Simulation summary

m-hafnia, molybdenum replacing hafnium (Mo_{Hf}), lowest-energy configuration for each charge state by r²SCAN (remark: the supercell may bias an open shell's anisotropy; not checked against measurements) => lowest principal value of the defect elastic dipole, q = -1, Fermi energy at the valence-band maximum (expansion positive) -1.4 eV, elastic dipole tensor, middle principal component, q = -1, EF at VBM, positive if the defect expands the lattice 3.1 eV, maximum eigenvalue of the elastic dipole tensor Pij for q = -1 and EF = E_VBM (positive = expansive) 8.0 eV
4H-silicon carbide (P63mc), cadmium replacing silicon (Cd_{Si}), lowest-energy configuration for each charge state by r²SCAN (remark: not checked against measurements) => lowest principal value of the defect elastic dipole, q = -1, Fermi energy at the valence-band maximum (expansion positive) 9.1 eV, elastic dipole tensor, middle principal component, q = -1, EF at VBM, positive if the defect expands the lattice 15.9 eV, maximum eigenvalue of the elastic dipole tensor Pij for q = -1 and EF = E_VBM (positive = expansive) 20.7 eV
θ-aluminum oxide, magnesium replacing aluminum (Mg_{Al}), lowest-energy configuration for each charge state by DD-r²SCAN (remark: not checked against measurements) => lowest principal value of the defect elastic dipole, q = -1, Fermi energy at the valence-band maximum (expansion positive) 6.0 eV, elastic dipole tensor, middle principal component, q = -1, EF at VBM, positive if the defect expands the lattice 6.4 eV, maximum eigenvalue of the elastic dipole tensor Pij for q = -1 and EF = E_VBM (positive = expansive) 8.7 eV